DFT results

LaY3Pd4O10 (Pm, monoclinic), (001) biaxial strain, ε = -1.2% | PBE0 | theoretical E_gap: 3.79 eV